When substitutional selenium adjacent to a silicon vacancy (SeSi–VSi) in silicon (ground-state configuration in each charge state) is calculated with HSE06, the shift of the defect formation energy on -1.5% hydrostatic volume change, q = -1, Fermi level pinned at the valence band maximum is -154 meV, the shift of the defect formation energy on +1.5% hydrostatic volume change, q = -1, Fermi level pinned at the valence band maximum is 124 meV, the change in defect formation energy at -2% biaxial strain in the (001) plane, most favorable orientation, charge state -1, Fermi level at the VBM is -524 meV, the formation energy at -1% strain under [110] uniaxial stress relative to the unstrained crystal, charge state -1, energetically most favourable orientation, Fermi level at the valence band maximum is -231 meV and the formation energy at +1% strain under [110] uniaxial stress relative to the unstrained crystal, charge state -1, energetically most favourable orientation, Fermi level at the valence band maximum is -31 meV.

When a boron-for-gallium substitution adjacent to an indium-for-gallium substitution (BGa–InGa) in gallium nitride (ground-state configuration in each charge state) is calculated with HSE06 (remark: not checked against measurements), the ΔE^f (q = 0, hydrostatic, ΔV/V0 = -1.5%) is -122 meV, the ΔE^f (q = 0, hydrostatic, ΔV/V0 = +1.5%) is 116 meV, the ΔE_form (-2% biaxial strain, (001) plane, q = 0) is -250 meV, the ΔE_form (+2% biaxial strain, (001) plane, q = 0) is 211 meV, the formation enthalpy change of the defect in charge state 0 with uniaxial loading along [100] to -1% strain, preferred orientation is -46 meV and the formation enthalpy change of the defect in charge state 0 with uniaxial loading along [100] to +1% strain, preferred orientation is 28 meV.

When a copper-for-gallium substitution adjacent to a tin-for-gallium substitution (CuGa–SnGa) in gallium arsenide (ground-state configuration in each charge state) is calculated with HSE06, the shift of the defect formation energy on -1.5% hydrostatic volume change, q = -1, Fermi level pinned at the valence band maximum is 42 meV, the shift of the defect formation energy on +1.5% hydrostatic volume change, q = -1, Fermi level pinned at the valence band maximum is -43 meV, the change in defect formation energy at -2% biaxial strain in the (001) plane, most favorable orientation, charge state -1, Fermi level at the VBM is -29 meV, the change in defect formation energy at +2% biaxial strain in the (001) plane, most favorable orientation, charge state -1, Fermi level at the VBM is -213 meV, the formation energy at -1% strain under [110] uniaxial stress relative to the unstrained crystal, charge state -1, energetically most favourable orientation, Fermi level at the valence band maximum is -46 meV and the formation energy at +1% strain under [110] uniaxial stress relative to the unstrained crystal, charge state -1, energetically most favourable orientation, Fermi level at the valence band maximum is -52 meV.

We ran HSE06 on a chlorine-for-oxygen substitution adjacent to a magnesium-for-aluminum substitution (ClO–MgAl) in corundum (alumina) (ground-state configuration in each charge state) (remark: not checked against measurements) and found that its ΔE^f (q = 0, hydrostatic, ΔV/V0 = -1.5%) is 369 meV, its ΔE^f (q = 0, hydrostatic, ΔV/V0 = +1.5%) is -363 meV, its ΔE_form (-2% biaxial strain, (001) plane, q = 0) is 789 meV, its ΔE_form (+2% biaxial strain, (001) plane, q = 0) is -778 meV, its formation enthalpy change of the defect in charge state 0 with uniaxial loading along [100] to -1% strain, preferred orientation is 121 meV and its formation enthalpy change of the defect in charge state 0 with uniaxial loading along [100] to +1% strain, preferred orientation is -149 meV.

When a gallium-for-silicon substitution adjacent to oxygen at an interstitial site (Ga_{Si}–Oᵢ) in 4H-silicon carbide (ground-state configuration in each charge state) is calculated with HSE06 (remark: not checked against measurements), the ΔE^f (q = 0, hydrostatic, ΔV/V0 = -1.5%) is 318 meV, the ΔE^f (q = 0, hydrostatic, ΔV/V0 = +1.5%) is -310 meV, the ΔE_form (-2% biaxial strain, (001) plane, q = 0) is 549 meV, the ΔE_form (+2% biaxial strain, (001) plane, q = 0) is -658 meV, the formation enthalpy change of the defect in charge state 0 with uniaxial loading along [100] to -1% strain, preferred orientation is 72 meV and the formation enthalpy change of the defect in charge state 0 with uniaxial loading along [100] to +1% strain, preferred orientation is -155 meV.

We ran HSE06 on a zirconium-for-gallium substitution adjacent to interstitial oxygen (Zr_{Ga}–Oᵢ) in monoclinic gallium oxide (ground-state configuration in each charge state) (remark: the pair may not be bound; the supercell may bias an open shell's anisotropy; not checked against measurements) and found that its shift of the defect formation energy on -1.5% hydrostatic volume change, q = +2, Fermi level pinned at the valence band maximum is 276 meV, its shift of the defect formation energy on +1.5% hydrostatic volume change, q = +2, Fermi level pinned at the valence band maximum is -268 meV, its change in defect formation energy at -2% biaxial strain in the (001) plane for charge state +2, with the Fermi level at the VBM is 539 meV, its change in defect formation energy at +2% biaxial strain in the (001) plane for charge state +2, with the Fermi level at the VBM is -305 meV, its formation energy change ΔE_form at the VBM for defect charge +2 (uniaxial stress ∥ [100], -1% strain) is 21 meV and its formation energy change ΔE_form at the VBM for defect charge +2 (uniaxial stress ∥ [100], +1% strain) is -15 meV.

We ran HSE06 on a germanium-for-aluminum substitution adjacent to a zinc-for-aluminum substitution (GeAl–ZnAl) in aluminum nitride (ground-state configuration in each charge state) (remark: the pair may not be bound; not checked against measurements) and found that its shift of the defect formation energy on -1.5% hydrostatic volume change, q = -2, Fermi level pinned at the valence band maximum is 268 meV, its shift of the defect formation energy on +1.5% hydrostatic volume change, q = -2, Fermi level pinned at the valence band maximum is -269 meV, its change in defect formation energy at -2% biaxial strain in the (001) plane for charge state -2, with the Fermi level at the VBM is 600 meV, its change in defect formation energy at +2% biaxial strain in the (001) plane for charge state -2, with the Fermi level at the VBM is -686 meV, its formation energy at -1% strain under [100] uniaxial stress relative to the unstrained crystal, charge state -2, energetically most favourable orientation, Fermi level at the valence band maximum is 111 meV and its formation energy at +1% strain under [100] uniaxial stress relative to the unstrained crystal, charge state -2, energetically most favourable orientation, Fermi level at the valence band maximum is -130 meV.

We ran HSE06 on a nitrogen-for-oxygen substitution adjacent to a silicon-for-lanthanum substitution (NO–SiLa) in hexagonal lanthanum oxide (P3̄m1) (ground-state configuration in each charge state) (remark: not checked against measurements) and found that its shift of the defect formation energy on -1.5% hydrostatic volume change, q = -2, Fermi level pinned at the valence band maximum is 76 meV, its shift of the defect formation energy on +1.5% hydrostatic volume change, q = -2, Fermi level pinned at the valence band maximum is -97 meV, its change in defect formation energy at -2% biaxial strain in the (001) plane for charge state -2, with the Fermi level at the VBM is -54 meV, its change in defect formation energy at +2% biaxial strain in the (001) plane for charge state -2, with the Fermi level at the VBM is -350 meV, its formation energy at -1% strain under [100] uniaxial stress relative to the unstrained crystal, charge state -2, energetically most favourable orientation, Fermi level at the valence band maximum is -83 meV and its formation energy at +1% strain under [100] uniaxial stress relative to the unstrained crystal, charge state -2, energetically most favourable orientation, Fermi level at the valence band maximum is -64 meV.

We ran HSE06 on an iridium-for-germanium substitution (IrGe) in tetragonal germanium dioxide (ground-state configuration in each charge state) (remark: the supercell may bias an open shell's anisotropy; not checked against measurements) and found that its ΔE^f (q = 0, hydrostatic, ΔV/V0 = -1.5%) is 104 meV, its ΔE^f (q = 0, hydrostatic, ΔV/V0 = +1.5%) is -96 meV, its ΔE_form (-2% biaxial strain, (001) plane, q = 0) is 84 meV, its ΔE_form (+2% biaxial strain, (001) plane, q = 0) is -14 meV, its ΔEf (q = 0) at -1% strain under uniaxial stress along [100] is 6 meV and its ΔEf (q = 0) at +1% strain under uniaxial stress along [100] is -8 meV.

When a fluorine-for-oxygen substitution adjacent to a lanthanum-for-hafnium substitution (FO–LaHf) in m-hafnium oxide (ground-state configuration in each charge state) is calculated with HSE06 (remark: the supercell may bias an open shell's anisotropy; not checked against measurements), the shift of the defect formation energy on -1.5% hydrostatic volume change, q = +1, Fermi level pinned at the valence band maximum is 246 meV, the shift of the defect formation energy on +1.5% hydrostatic volume change, q = +1, Fermi level pinned at the valence band maximum is -289 meV, the change in defect formation energy at -2% biaxial strain in the (001) plane for charge state +1, with the Fermi level at the VBM is 324 meV, the change in defect formation energy at +2% biaxial strain in the (001) plane for charge state +1, with the Fermi level at the VBM is -403 meV, the formation energy change ΔE_form at the VBM for defect charge +1 (uniaxial stress ∥ [100], -1% strain) is 13 meV and the formation energy change ΔE_form at the VBM for defect charge +1 (uniaxial stress ∥ [100], +1% strain) is -27 meV.

When a nitrogen-for-oxygen substitution adjacent to a tungsten-for-hafnium substitution (NO–WHf) in ordered Hf₀.₅Zr₀.₅O₂ (Pc) (ordered alloy, lowest-energy configuration for each charge state) is calculated with HSE06 (remark: not checked against measurements), the shift of the defect formation energy on -1.5% hydrostatic volume change, q = +1, Fermi level pinned at the valence band maximum is -61 meV, the shift of the defect formation energy on +1.5% hydrostatic volume change, q = +1, Fermi level pinned at the valence band maximum is 39 meV, the change in defect formation energy at -2% biaxial strain in the (001) plane for charge state +1, with the Fermi level at the VBM is -106 meV, the formation energy change ΔE_form at the VBM for defect charge +1 (uniaxial stress ∥ [100], -1% strain) is 24 meV and the formation energy change ΔE_form at the VBM for defect charge +1 (uniaxial stress ∥ [100], +1% strain) is -35 meV.

When antisite nitrogen on the oxygen sublattice adjacent to antisite oxygen on the nitrogen sublattice (NO–ON) in sinoite (disilicon dinitride oxide) (ground-state configuration in each charge state) is calculated with HSE06 (remark: the supercell may bias an open shell's anisotropy; not checked against measurements), the shift of the defect formation energy on -1.5% hydrostatic volume change, q = +1, Fermi level pinned at the valence band maximum is -24 meV, the shift of the defect formation energy on +1.5% hydrostatic volume change, q = +1, Fermi level pinned at the valence band maximum is 15 meV, the change in defect formation energy at -2% biaxial strain in the (001) plane for charge state +1, with the Fermi level at the VBM is -23 meV, the change in defect formation energy at +2% biaxial strain in the (001) plane for charge state +1, with the Fermi level at the VBM is -47 meV, the formation energy change ΔE_form at the VBM for defect charge +1 (uniaxial stress ∥ [100], -1% strain) is 8 meV and the formation energy change ΔE_form at the VBM for defect charge +1 (uniaxial stress ∥ [100], +1% strain) is -9 meV.